KAgO2 (P21/c), (010) surface, 3.7 Å film by PBEsol => electron affinity 2.6 eV